fcc-Cu(111)/B20-PdAl(001) interface, written bottom/top, 17:4 surface unit cells matched, mismatch strain up to 1.7%, each crystal twisted by 5° from the previous one (close-packed rows) | RPBE (remark: the same calculation in r2SCAN missed its lab check; an idealized interface) | work of adhesion (between the lower Cu and the upper PdAl): 1.68 J/m²
bare Mo(110), reaction HCOOH → O2CH* + H* (by O-H scission), 1.12 nm² cell, gas at 10 Pa | transition-state theory on r2SCAN+rVV10 (remark: this method missed its lab check on sticking probabilities; with estimated vibrations) | log10 of the prefactor of the reaction from the adsorbed state in s⁻¹ (250 °C): 13.2 | log10 of the rate constant of the reaction from the adsorbed state in s⁻¹ (250 °C): 8.8
the aqueous cleavage of the Si-O bond of SiF3-OSi(OH)2F (a cluster model of SiO2) by OH⁻, 3 further explicit waters, etchant at 1 mol/L, an alternative to the lowest path found, associative path | r2SCAN-D4/SMD//B3LYP-D4 (remark: this method missed its lab check; the vibrations don't confirm a saddle) | Gibbs energy barrier at 25 °C (largest rise from the reactants or any minimum reached first): 61.8 kJ/mol
initially bare amorphous InGaZnO4, after adsorbing 3.4 HBr per nm², removal of one surface atom as GaBr3(g), 1.16 nm² cell | rev-vdW-DF2//r2SCAN+rVV10 (remark: not checked against measurements; a rebuilt layer, which a real surface needn't reach; an upper bound; one patch of a glass that a learned potential made) | removal energy (at the easiest site found, with any ligands taken from the surface): 4.86 eV
dissociation of SiBr2N(CH3)2* into SiBrN(CH3)2* and Br* on Si-terminated hexagonal MoSi2(10-11) | rev-vdW-DF2 (remark: not checked against measurements; the surface itself rearranges) | reaction energy (each species adsorbed separately): -0.79 eV
adsorbed CH3C on the (111) surface of rhodium, A = 1.01 nm² | optB88-vdW//rev-vdW-DF2 (remark: a forced packing, past saturation) | mean formation energy per adsorbate (10.9 per nm², against CH4(g) and H2(g)): 1.76 eV | mean formation energy per adsorbate (11.9 per nm², against CH4(g) and H2(g)): 2.05 eV
amorphous InGaZnO_x (In/Ga/Zn molar ratio 1/1/2), Zn atom (neighbours O at 1.97, 1.98 and 2.17 Å; H at 1.53 Å; nearest metal Zn at 2.83 Å; 1.53 Å from the defect) at interstitial H (charge -1; as H on metal; nearest metals Zn at 1.5 Å, In at 2.0 Å, In at 3.3 Å, Zn at 3.6 Å and In at 3.7 Å) | HSE06 on r2SCAN geometries (remark: such values missed their lab check; a learned potential made the glass; usually not the lowest form at this charge; includes a lasting rearrangement of the glass) | quadrupole coupling C_Q of ⁶⁷Zn: -36.7 MHz | field-gradient asymmetry η: 0.78
monolayer SnSe2 on a polar monolayer of α-In2Se3-type In2S3, 1×1 on 1×1 cells, the polar layer strained to fit, the polar layer's dipole away from SnSe2, which lies on its sixfold side | HSE06 on r2SCAN+rVV10 geometries (remark: not checked against measurements) | valence band maximum relative to the vacuum above (at 0.25 of the way from Γ to M): -6.546 eV | share of the valence band maximum on layer 1 from the bottom: 0.00 % | share of the valence band maximum on layer 2 from the bottom: 100 % | conduction band minimum relative to the vacuum above (at Γ): -5.525 eV | share of the conduction band minimum on layer 1 from the bottom: 96 % | share of the conduction band minimum on layer 2 from the bottom: 4 %